Calculations on the (1 0 0) orthorhombic Ge2 Ni1 Ru1 Ti2 surface [Pmn2₁] (slab thickness = 3.8 Å) with DFT-r2SCAN yield a density of states N(E) averaged over approximately EF ± 0.2 eV of 0.696 states/eV per atom.

Calculations on the (1 1 0) tetragonal Co1 Ni2 Pd1 surface [P4/mmm] (slab thickness = 7.3 Å) with vdW-DF2 yield a density of states N(E) averaged over approximately EF ± 0.2 eV of 1.382 states/eV per atom, a spin polarisation near the Fermi level of -71.21 % and a largest single-site spin moment (m_max) of 1.863 μB.

Calculations on trigonal Co2 Ni1 Pd3 [P3m1] with DFT-PBEsol yield a density of states N(E) averaged over approximately EF ± 0.2 eV of 1.125 states/eV per atom, a spin polarisation near the Fermi level of -46.34 %, a modulus of rigidity (Hill average) of 74.41 GPa, a Young's modulus (Voigt–Reuss–Hill average) of 200.1 GPa, an elastic tensor component C11 of 349.8 GPa and an elastic tensor component C12 of 162.9 GPa.

With vdW-DF-cx, we obtain for the (1 1 0) orthorhombic As1 In6 Sb5 surface [Amm2] (slab thickness = 8.4 Å) a density of states N(E) averaged over approximately EF ± 0.2 eV of 0.363 states/eV per atom.

With optB88-vdW, we obtain for the (1 1 0) orthorhombic Ir2 Ni1 surface [Immm] (slab thickness = 13.0 Å) a density of states N(E) averaged over approximately EF ± 0.2 eV of 1.211 states/eV per atom.

With r²SCAN+SOC, we obtain for the (0 0 1) orthorhombic Cu1 In2 La1 surface [Cmcm] (slab thickness = 10.9 Å) a density of states N(E) averaged over approximately EF ± 0.2 eV of 0.607 states/eV per atom.

Calculations on a (101) surface slab of Bi2 Ti1 (thickness ≈ 9 Å, Pb substituted for the outermost Bi) with mBEEF yield a density of states N(E) averaged over approximately EF ± 0.2 eV of 0.753 states/eV per atom.

Calculations on CmPd3 [Pm-3m] with DFT-PBEsol (remark: not the ground state) yield a density of states N(E) averaged over approximately EF ± 0.2 eV of 0.487 states/eV per atom, an average electron speed at the Fermi level of 4.405 10⁵ m/s, a spin polarisation near the Fermi level of 2.42 % and a largest single-site spin moment (m_max) of 6.587 μB.